When LuSe5 [Cmcm] (at 4.5 GPa) is calculated with rev-vdW-DF2, the density of states within about 0.4 eV of the Fermi level is 0.423 states/eV per atom.
We ran DFT (LDA) on trigonal TaTi2Si3C6 [P3m1] and found that its density of states within about 0.4 eV of the Fermi level is 0.244 states/eV per atom.
When monoclinic SnZn5Se3TeS2 [Cm] is calculated with optB88-vdW, the density of states within about 0.4 eV of the Fermi level is 0.148 states/eV per atom.
We ran r2SCAN+rVV10 on trigonal ordered WPbS2.5Se1.5 [P3m1] and found that its density of states within about 0.4 eV of the Fermi level is 0.404 states/eV per atom.
We ran SOGGA on monoclinic WPt3S8 [C2/m] and found that its density of states within about 0.4 eV of the Fermi level is 0.261 states/eV per atom.
We ran PBEsol+U on cubic La6LuSe8 [Fm-3m] and found that its density of states within about 0.4 eV of the Fermi level is 0.473 states/eV per atom.
We ran rev-vdW-DF2 on orthorhombic ordered CrTeBr0.5I0.5 [Pmm2] (NM calculation) and found that its density of states within about 0.4 eV of the Fermi level is 1.648 states/eV per atom and its energy relative to the ferromagnetic start is 1167 meV per Cr atom.
We ran vdW-DF-cx on cubic manganese(III) fluoride [Pm-3m] (antiferromagnetic order between adjacent (111) planes) and found that its density of states within about 0.4 eV of the Fermi level is 0.546 states/eV per atom and its largest spin moment on one atom is 3.335 μB. In the lab, MnF3 (monoclinic, C2/c) shows an ordered moment of 4 μB (for Mn, neutron diffraction).